r²SCAN molecular dynamics gives the recoil ejection of InF from the surface of OH-terminated a-InGaZnO4, reconstructed, with 3.4 F/nm² substituted for OH (InF pushed outward along the surface normal as a whole, 4 In-O and 1 In-F bonds to the substrate, In 1.99 Å under the highest atom, 1.16 nm² surface cell, 0 K) (remark: not checked against measurements; a learned potential made the glass) an outward kinetic energy left to the InF2(OH) once it has escaped (estimated after a recoil of 9.452 eV) of 0.51 eV, an outward kinetic energy left to the InF2(OH) once it has escaped (estimated after a recoil of 10.33 eV) of 1.23 eV and an outward kinetic energy left to the InF2(OH) once it has escaped (estimated after a recoil of 11.77 eV) of 2.40 eV.